First-principles data

Zr6BeSb2 (P-62m) / r2SCAN / net spin moment: 0.00 μB/atom
hexagonal BLiO3Zn (P-6, hexagonal) / r2SCAN / net spin moment: 0.00 μB/atom
orthorhombic CdP2Sr2 (Cmc2_1, orthorhombic) / r2SCAN / net spin moment: 0.00 μB/atom
Ca2CuO2F2 (I4/mmm) / r2SCANh / net spin moment: 0.00 μB/atom
monoclinic magnesium tellurite (MgTeO3) (P2_1/c, monoclinic) / PBE / net spin moment: 0.00 μB/atom
RbNaZrF6 (Cmcm) / r2SCAN / net spin moment: 0.00 μB/atom
hexagonal AsCrRh (P-62m, hexagonal) / PBE / net spin moment: 0.00 μB/atom
trigonal CaCd2Sb2 (P-3m1, trigonal) / HSE06 / net spin moment: 0.00 μB/atom
orthorhombic K3LaSb2 (Ibam, orthorhombic) / r2SCAN+rVV10 / net spin moment: 0.00 μB/atom
monoclinic CrFeHO5 (C2/c, monoclinic) / r2SCAN+U / net spin moment: 0.00 μB/atom
Tl3CrBrCl4 (C2) / r2SCAN+U+rVV10 / net spin moment: 0.00 μB/atom
rhombohedral F6GaSc (R-3, rhombohedral) / PBE / net spin moment: 0.00 μB/atom